{"formula": "quaternary Heusler MnCoNiSn", "sg": "F-43m", "case": "+0.5% biaxial strain in the (001) plane", "xc": "PBEsol", "density of states within about 0.2 eV of the Fermi level [states/eV per atom]": 0.869, "mean Fermi velocity [10⁵ m/s]": 3.226, "spin polarisation near the Fermi level [%]": -45.03, "largest spin moment on one atom [μB]": 3.383, "energy relative to the unstrained cell [meV/atom]": -0.156, "mean in-plane stress, positive in tension [GPa]": -0.143}
{"formula": "orthorhombic MoCu intermetallic", "sg": "Pmmn, #59", "xc": "PBEsol", "density of states within about 0.2 eV of the Fermi level [states/eV per atom]": 0.625, "mean Fermi velocity [10⁵ m/s]": 4.098, "Drude plasma energy (mean over directions) [eV]": 4.996, "Drude plasma energy (in the basal plane) [eV]": 5.189, "Drude plasma energy (along c) [eV]": 4.585, "resistivity times mean free path, ρλ (mean over directions) [10⁻¹⁶ Ω m²]": 10.46}